First-principles data

AlBe2AgS4 in R3m; r2SCAN; density 3.57 g/cm3; energy relative to competing phases 45 meV atom⁻¹; cohesive energy 4.26 eV atom⁻¹
Ba3AsN in P63/m; r²SCAN+rVV10; magnetization M 0.00 μB per atom